According to r2SCAN-D4//ωB97X-D3(BJ), the gas-phase DEA reaction SiH2(NH2)2 + e⁻ → SiH(NH2)2 + H⁻ (remark: not checked against measurements) has a 0 K thermochemical limit for the reaction of 3.07 eV.
At the r2SCAN with HSE06 band edges level, substitutional P on the In site in bixbyite indium oxide (substituting at Wyckoff site 24d with 6 O around it at a mean 2.19 Å, best-case growth environment for doping, P and In chemical potentials -1.35 and -0.02 eV versus their elemental reservoirs) (remark: not checked against measurements) shows a defect formation energy ΔHD,q (q = +2, EF = EV) of -3.56 eV and a midgap formation energy of -0.96 eV.